Computed values

Crystal, Symmetry, Case, Method, Remark, Result
3C-SiC, F-43m, "Zn_{Si}, charge q = 0, 2S = 2", r²SCAN + T-matrix and Boltzmann transport, "this method missed its lab check; leaves out scattering by the defect's spin or reorientation; may not be converged in the phonon mesh; rough, as its spin state depends on the k-points", threshold defect concentration (lowering the lattice thermal conductivity at 300 K by 10%) 1.7e+18 cm⁻³; threshold defect concentration (lowering the lattice thermal conductivity at 300 K by 50%) 4.6e+19 cm⁻³
NiAl(110) with 1.1 F per square nanometre adsorbed on its terrace, -, "etch step *NiF + *F → NiF2(g) (the Ni is an adatom, and takes F from the terrace), A = 0.92 nm² per surface cell", RPBE//r²SCAN+rVV10, not checked against measurements, "reaction energy (to the adsorbed products, before desorption) 0.12 eV; reaction energy (to the adsorbed product in its lowest form found) -0.07 eV"
gaseous WF(NH2), -, name: amidofluorotungsten, ωB97M-V//ωB97X-D3(BJ), a ground state's spin is unsure, electronic energy of the quintet relative to the triplet 0.15 eV
a free-standing (011) film of 8 cation layers cut from monoclinic (P21/c) ZrO2, -, with 1 × (O replaced by 2 Cl) on each face per 38 Å² cell, r²SCAN+rVV10, not checked against measurements, "spacing between cation layers 1 and 2 (counted from the surface, mean of both faces) 1.487 Å; spacing between cation layers 2 and 3 (counted from the surface, mean of both faces) 2.163 Å; spacing between cation layers 3 and 4 (counted from the surface, mean of both faces) 1.549 Å; spacing between cation layers 4 and 5 (counted from the surface, mean of both faces) 2.162 Å"